With HSE06 on r2SCAN geometries, we obtain for an In atom (neighbours O at 2.05, 2.06, 2.07, 2.12 and 2.56 Å; nearest metal Ga at 3.07 Å; 2.69 Å from the defect) at interstitial H (charge 0; as H on metal; nearest metals Zn at 1.8 Å, Zn at 1.8 Å, In at 2.7 Å, Ga at 2.9 Å and In at 3.1 Å) in amorphous InGaZnO4 with a low mass density of 4.75 g cm⁻³ (remark: a learned potential made the glass; the structure isn't a minimum in HSE06; this method's Ga and In couplings were 30 to 70% too small in two measured radicals; the isotropic part lacks core polarization; this form is never the stable one in HSE06) an isotropic hyperfine constant A_iso of ¹¹⁵In of -48.9 MHz, a smallest-magnitude principal value of the ¹¹⁵In hyperfine tensor of -47.4 MHz, a principal hyperfine parameter A_ii of ¹¹⁵In (second largest in magnitude) of -48.0 MHz and a ¹¹⁵In hyperfine coupling tensor principal component (largest in magnitude) of -51.3 MHz.
With PBEsol + defect scattering theory, we obtain for chlorine displaced off-center from the silicon lattice site in CaSi2 [R-3m] (the 6c Si site whose nearest neighbor is Si at 2.43 Å) (remark: not checked against measurements; may not be converged with the cell's size; it's magnetic in only some functionals) a Δρ_0,avg/c in the dilute limit of 87.3 μΩ cm per at.%.
With RPBE + transition-state theory with r2SCAN vibrations, we obtain for Al3Y [P63/mmc] (stoichiometric crystal) (remark: the same calculation in r2SCAN missed its lab check on diffusion in compounds; a lower path may exist) an activation energy for net-transport (non-tracer) diffusion of Y along the c axis at 300 °C of 4.42 eV, a lg D of Y parallel to c at 100 °C, mass-transport diffusivity rather than tracer diffusivity, D in cm² s⁻¹ of -57.5, a lg D of Y parallel to c at 300 °C, mass-transport diffusivity rather than tracer diffusivity, D in cm² s⁻¹ of -36.6 and a lg D of Y parallel to c at 400 °C, mass-transport diffusivity rather than tracer diffusivity, D in cm² s⁻¹ of -30.8.
Calculations on the initial uptake of dicarbonyl(methylcyclopentadienyl)(nitrosyl)molybdenum with no inhibitor on a-Si3N4 with 4.3×10¹⁴ cm⁻² NH2 and 4.3×10¹⁴ cm⁻² NH versus a-SiO2 with 4.1×10¹⁴ cm⁻² OH (precursor at 10 Pa) with transition-state theory on optB88-vdW//r2SCAN+rVV10 (no better than guessing on published processes) (remark: r2SCAN+rVV10 missed its lab check on sticking probabilities; first steps on ideal surfaces, not a film's selectivity; one patch of a glass that a learned potential made; the limits are for a further step that takes 1 s or no time; the slab has a lower form; this approach missed its lab check on selectivity) yield a lower bound on log10 of the Si3N4:SiO2 uptake-rate ratio at 150 °C of -9.8 and an upper limit of lg(R_Si3N4/R_SiO2) at T = 150 °C of 1.3.
Calculations on the dissociation step *Al(C2H5)2F → *Al(C2H5)F + *C2H5 on the (110) facet of RhAl terminated by both Al and Rh with RPBE//rev-vdW-DF2 yield an activation barrier relative to the adsorbed reactant of 0.13 eV and an E_a,app (from the gas-phase reactant) of -0.52 eV.
Calculations on the gas-phase reaction Rh(allyl)(C2H4)2 + H2 → RhH(C2H4)2 + propene with transition-state theory on ωB97M-V//PBE0-D3(BJ) (remark: not checked against measurements; the saddle lies below the separated products; oxidative addition wasn't searched) yield a log10 of the effective first-order rate constant in s⁻¹ for 100 Pa of coreactant at 200 °C of -2.0, a log10 of the effective first-order rate constant in s⁻¹ for 100 Pa of coreactant at 300 °C of -1.1 and a log10 of the effective first-order rate constant in s⁻¹ for 100 Pa of coreactant at 400 °C of -0.4.
With harmonic transition-state theory on rev-vdW-DF2, we obtain for the bond scission of adsorbed AlHCl2 that gives AlCl2* and H* on nickel (111) (remark: this method missed its lab check on barriers; the saddle is mainly another motion than the bond's breaking) a 200 °C forward rate constant, log10(k/s⁻¹) of 11.3, a 300 °C forward rate constant, log10(k/s⁻¹) of 11.6, a 400 °C forward rate constant, log10(k/s⁻¹) of 11.8, a common logarithm of the rate constant of the back reaction in s⁻¹ per site, at 300 °C and unit coverages of 4.3 and a log10 of the reactive uptake coefficient per gas-surface collision at T = 300 °C of 0.0.
Calculations on the reaction Al(hfac)(CH3)2* → Al(CH3)2* + hfac* on Rh(111) (hfac: hexafluoroacetylacetonate) with optB88-vdW//rev-vdW-DF2 (remark: the same calculation in rev-vdW-DF2 missed its lab check; a bond is so stretched that an adsorbate may be little more than its pieces; DFT didn't follow the whole path) yield an activation barrier relative to the adsorbed reactant of 1.04 eV.
With HSE06 at r2SCAN's lattice, we obtain for N on O's site in bixbyite In2O3 [Ia-3] (charge 0, C1 symmetry) a ⟨d(N–In)⟩ over 3 In neighbors of the defect N of 2.168 Å.
With RPBE on r2SCAN geometries, we obtain for a Mn substitutional on Si (Mn_{Si}) in TiSi2 [Fddd] (rich limits set by the pure elements or spontaneous vacancies, ignoring other compounds) (remark: not checked against measurements) a solution energy of Mn under Ti-rich conditions, relative to bulk Mn of 0.56 eV and a solution energy of Mn under Si-rich conditions, relative to bulk Mn of 1.33 eV.
Calculations on Er on Al's site in wurtzite AlN [P63mc] (neutral, 1e20 defects/cm³) with r2SCAN + T-matrix and Boltzmann transport (remark: this method missed its lab check) yield a mean inverse phonon lifetime at 2 THz from the defect mass difference alone of 5.3 ns⁻¹, a mean inverse phonon lifetime at 3 THz from the defect mass difference alone of 76 ns⁻¹, a mean inverse phonon lifetime at 4 THz from the defect mass difference alone of 540 ns⁻¹, a mean inverse phonon lifetime at 6 THz from the defect mass difference alone of 97 ns⁻¹, a mean inverse phonon lifetime at 8 THz from the defect mass difference alone of 57 ns⁻¹ and a mean inverse phonon lifetime at 12 THz from the defect mass difference alone of 75 ns⁻¹.
Calculations on an Al monovacancy (V_{Al}) in corundum (Al2O3) (net spin 2 μB at charge -1 and 1 μB at charge -2, in a metastable form at charge -1) with DD-r2SCAN (remark: such values missed their lab check) yield a photoluminescence linewidth at 0 K for recombination of a conduction-band electron with the defect in charge state -1 of 0.84 eV and an emission bandwidth at 0 K for hole capture by a center of charge -2 of 0.76 eV.
Calculations on a substitutional Y dopant (Y_{Ge}) in Ge-I with DFT-r2SCAN yield a Bader charge on Y for defect charge state q = +1 of 1.66 e and a Bader charge on Y for defect charge state q = -1 of 1.70 e.
Calculations on an O atom (bonded to 3 In and 1 Zn; 3.77 Å from the defect) at interstitial H (charge -1; as a hydroxyl; nearest metals In at 2.6 Å, In at 2.6 Å, Zn at 2.7 Å, In at 2.8 Å and In at 2.8 Å) in amorphous InGaZnO_x (In/Ga/Zn molar ratio 4/1/1) with LAK on r2SCAN geometries (remark: such values missed their lab check; a learned potential made the glass; metals trap two of the electrons, and in HSE06 such forms are almost never as stable as charge +1) yield a nuclear quadrupole coupling constant C_Q of ¹⁷O of 2.50 MHz.
Calculations on the decomposition of the OH adsorbate to H and O adatoms on mixed Ni/Si-terminated NiSi(111) with optB88-vdW//rev-vdW-DF2 (remark: not checked against measurements) yield a ΔE_r (each adsorbed species calculated separately) of -0.56 eV.
Calculations on gaseous OsH2 (name: osmium dihydride) with ωB97M-V//ωB97X-D3(BJ) yield a contribution of osmium 5d atomic orbitals to the molecular orbital holding the excess electron in the relaxed anion of 49 %, a contribution of osmium 6s atomic orbitals to the molecular orbital holding the excess electron in the relaxed anion of 48 % and a root-mean-square radius of the excess electron's orbital at the optimized anion geometry of 1.7 Å.